First-principles data

Crystal & Symmetry & System & Theory & Remark & Defect formation energy [eV] \\
\hline
Cs$_{3}$TeO$_{4}$F & P-43m & neutral F interstitial (F$_{\mathrm{i}}$), 36-atom cell, from the pure elements & SevenNet-l3i5 (machine-learned potential) & - & -1.73 \\
ZrTa2C3 & C2/c & neutral Ta vacancy (site 1 of 2), 36-atom cell, from the pure elements & DFT-r2SCAN & - & 5.10 \\
Cd2Zn6S5Se3 & P3m1 & neutral Zn interstitial, 48-atom cell, from the pure elements & DFT-PBEsol & doubtful: the cells may differ in a second way, such as a distortion that only some of them made, so their differences needn't come from the stated change & 2.58 \\
VTiW$_{2}$O$_{8}$ & P2/m & neutral O vacancy (Vac$_{\mathrm{O}}$) (next to 2 Ti and 1 W), 24-atom cell, from the pure elements & DFT-PBEsol & not the ground state; doubtful & 6.13 \\
ordered GeSb$_{2}$S$_{1.5}$Te$_{2.5}$ & Cm & neutral S on the Sb site (S$_{\mathrm{Sb}}$) (next to 3 S and 3 Te), 42-atom cell, from the pure elements & r2SCAN+rVV10 & - & 1.27 \\
Ga3Al4P7 & R3 & neutral P-on-Ga antisite, 28-atom cell, from the pure elements & DFT-r2SCAN & - & 3.11 \\
ordered GaAs$_{0.125}$Sb$_{0.875}$ & P2 & neutral As on the Ga site (As$_{\mathrm{Ga}}$) (site 2 of 4), 32-atom cell, from the pure elements & PET-OMAD-S+D3(BJ) (machine-learned potential) & - & 1.21 \\
ordered BaMg$_{1.5}$Zn$_{0.5}$ & R-3m & neutral H interstitial (H$_{\mathrm{i}}$), 24-atom cell, from the pure elements & DFT-r2SCAN & - & -0.47 \\
Rb2TiBrI5 & I4mm & neutral Ti vacancy, 36-atom cell, from the pure elements & DFT-r2SCAN & doubtful: the cell's symmetry or starting geometry may have kept it from a lower structure & 5.53 \\
Pd2Au3AgIn3 & P-62m & neutral In-on-Au antisite, 27-atom cell, from the pure elements & DFT-HSE06 & doubtful: it includes the strain energy of another functional's geometry & -0.19 \\
LaBaNO & Pmc2$_{1}$ & neutral N vacancy (V$_{\mathrm{N}}$), 32-atom cell, from the pure elements & SevenNet-l3i5 (machine-learned potential) & doubtful: it relaxed to a cell whose proportions differ from the given one's by over 8% & 1.97 \\
MoTa$_{2}$S$_{5}$Se & - & neutral Ta vacancy (V$_{\mathrm{Ta}}$) in a sheet, 36-atom cell, from the pure elements & GAM & doubtful: it includes the strain energy of another functional's geometry & 5.11 \\
La6Ge3I5 & P-1 & neutral La vacancy (next to 4 Ge and 2 I), 28-atom cell, from the pure elements & DFT-r2SCAN & - & 4.68 \\
ZnRhIrTa & I-4m2 & neutral Ta on the Zn site (Ta$_{\mathrm{Zn}}$), 32-atom cell, from the pure elements & DFT-HSE06 & doubtful: it includes the strain energy of another functional's geometry & 0.98 \\
LuNa$_{3}$Cl$_{6}$ & R3 & neutral Na vacancy (V$_{\mathrm{Na}}$) (site 3 of 3), 30-atom cell, from the pure elements & SevenNet-0 (machine-learned potential) & - & 2.95 \\
Cd$_{5}$MgSe$_{2}$Te$_{4}$ & P3m1 & neutral Se vacancy (V$_{\mathrm{Se}}$) (site 1 of 2), 36-atom cell, from the pure elements & PET-OMat-S (machine-learned potential) & - & 2.80 \\
In8P4As3Sb & P3m1 & neutral Sb-on-P antisite (site 3 of 4), 48-atom cell, from the pure elements & DFT-PBEsol & - & 0.33 \\
Sn$_{3}$GeO$_{5}$ & P2$_{1}$ & neutral O vacancy (V$_{\mathrm{O}}$) (site 2 of 5), 36-atom cell, from the pure elements & MACE-MPA-0 (machine-learned potential) & - & 3.50 \\
B$_{6}$N$_{5}$P & Pmm2 & neutral P vacancy (V$_{\mathrm{P}}$), 48-atom cell, from the pure elements & PET-OMat-S (machine-learned potential) & - & -0.24 \\
ordered Sn$_{0.125}$Ge$_{0.125}$Si$_{0.75}$ & Pmm2 & neutral Ge vacancy (V$_{\mathrm{Ge}}$), 32-atom cell, from the pure elements & DFT (LDA) & doubtful: it includes the strain energy of another functional's geometry & 3.49 \\
TaW3MoN5 & P3m1 & neutral O interstitial, 40-atom cell, from the pure elements & DFT-r2SCAN & - & 3.78 \\
Ta$_{2}$Hf$_{2}$C$_{3}$ & P-1 & neutral Ta on the Hf site (Ta$_{\mathrm{Hf}}$), 35-atom cell, from the pure elements & MACE-MPA-0 (machine-learned potential) & - & 0.67 \\
ordered In$_{0.25}$Al$_{0.75}$P$_{0.75}$As$_{0.25}$ & Cm & neutral As vacancy (V$_{\mathrm{As}}$), 48-atom cell, from the pure elements & DFT-HSE06 & - & 4.75 \\
AgScSrSSe$_{2}$ & Cmcm & neutral Li interstitial (Li$_{\mathrm{i}}$), 36-atom cell, from the pure elements & DFT-r2SCAN & - & -0.01 \\
Zr$_{3}$Ge$_{2}$ & P4/mbm & neutral Zr vacancy (V$_{\mathrm{Zr}}$) (4-fold site), 30-atom cell, Zr-rich & DFT (LDA) & doubtful: it includes the strain energy of another functional's geometry & 3.37 \\
RuYP & P-62m & neutral Ru vacancy (V$_{\mathrm{Ru}}$), 27-atom cell, from the pure elements & DFT-HSE06 & doubtful: it includes the strain energy of another functional's geometry & 1.23 \\
In2GaN3 & P31m & neutral In-on-Ga antisite, 36-atom cell, from the pure elements & DFT-HSE06 & doubtful: it includes the strain energy of another functional's geometry & 1.08 \\
NiMoTi$_{4}$ & P4/mmm & neutral Mo on the Ti site (Mo$_{\mathrm{Ti}}$) (next to 4 Mo, 1 Ni and 9 Ti), 24-atom cell, from the pure elements & DFT-PBEsol & - & -0.43 \\
Pt$_{2}$TaSSe$_{5}$ & Cm & neutral Pt vacancy (V$_{\mathrm{Pt}}$) (next to 1 S and 5 Se), 36-atom cell, from the pure elements & HSE06+D3(BJ) & doubtful: it includes the strain energy of another functional's geometry & 1.38 \\
Mg2SeTe & R3m & neutral Te vacancy, 52-atom cell, from the pure elements & DFT-PBEsol & - & 2.92 \\
Al$_{2}$Mn$_{2}$LaC & P4/mmm & neutral Al vacancy (V$_{\mathrm{Al}}$), 24-atom cell, from the pure elements & DFT-r2SCAN & doubtful: the cell may not be fully relaxed & 1.12 \\
Pb8S5Se3 & Pmm2 & neutral Pb vacancy (site 2 of 8), 32-atom cell, from the pure elements & DFT-r2SCAN & - & 2.53 \\